Compound & Symmetry & Method & Reflectance at a wavelength of 450 nm [%] & Reflectance at a wavelength of 550 nm [%] & Reflectance at a wavelength of 633 nm [%] & Reflectance at a wavelength of 650 nm [%] \\
\hline
ZrMn2 & No. 166 & DFT-r2SCAN & 50 & 55 & 56 & 56 \\
SrMg3Ag2 & No. 12 & DFT-r2SCAN & 71 & 79 & 85 & 85 \\
SrAg4F12 & No. 229 & DFT-r2SCAN & 40 & 77 & 83 & 83 \\
Cu6AuZn & No. 187 & DFT-r2SCAN & 63 & 71 & 76 & 77 \\
Cu2Au7 & No. 189 & DFT-r2SCAN & 53 & 61 & 69 & 72 \\
GdNi2O4 & Fd-3m & r²SCAN+U & 5 & 23 & 30 & 29 \\
TiNbSi2Sb2 & P4mm & DFT-r2SCAN & 55 & 52 & 48 & 48 \\
Y8Sn3SbTe4 & R-3m & r²SCAN+rVV10 & 35 & 37 & 39 & 39 \\
Cu4Au5Zn & No. 123 & DFT-r2SCAN & 51 & 69 & 82 & 84 \\
Ba4Ir3O10 & No. 64 & DFT-r2SCAN & 16 & 13 & 8 & 7 \\
ScZrRhZn & No. 216 & DFT-r2SCAN & 38 & 36 & 42 & 46 \\
Ta3Mo & No. 65 & DFT-r2SCAN & 49 & 48 & 52 & 54 \\